LAK on r2SCAN geometries predicts that heavily germanium-doped GaP (F-43m, 1.5×10²¹ dopant atoms/cm³ on 6.25% of the phosphorus sites) (regularly spaced neutral dopants, constrained to the pristine r2SCAN cell, no SO coupling) (remark: not checked against measurements) has a number of free holes per dopant of 1.
LAK on r2SCAN geometries gives GaP (F-43m) with Be on 1.56% of the Ga sites (3.9×10²⁰ cm⁻³) (periodic array of neutral dopants, at the undoped r2SCAN lattice, no spin-orbit coupling) (remark: not checked against measurements) a number of free holes per dopant of 1.
LAK on r2SCAN geometries gives AlP (F-43m) with Mg on 1.56% of the Al sites (3.8×10²⁰ cm⁻³) (periodic array of neutral dopants, at the undoped r2SCAN lattice, no spin-orbit coupling) (remark: not checked against measurements; one dopant per cell can't show mixed charge states) a number of free holes per dopant of 1.